Q: What does hybrid DFT (HSE06) give for Ba3Au4Cu2 (space group C2/m) (remark: doubtful: it includes the strain energy of another functional's geometry)?
A: The E_f is -0.54 eV per atom.

Task: estimate the DFT (r2SCAN) result for a neutral Mg vacancy in Mg2Ni3B (space group R-3m) (24-atom cell, from the pure elements).
Answer: E_f 1.59 eV

Q: What does DFT (PBEsol) give for a S-for-O substitution (S_O) (site 1 of 7) in PbFe2P4O14 (space group P-1) (1 in 28) (remark: not the ground state)?
A: The M_tot per cell is 20 μB and the max. atomic spin moment m_s is 3.950 μB.

Q: What does hybrid DFT (HSE06) give for an As-for-S substitution (As_S) in Ag2CuSbS4 (space group I-42m) (1 in 16) (remark: doubtful: it includes the strain energy of another functional's geometry)?
A: The ΔE_sub is 1.41 eV.